First-principles data

1. CO adsorbed on the clean Mo(110) surface, coverage 0.89 per nm², intact: vdW-DF2 shortest adsorbate–surface C–Mo distance 2.04 Å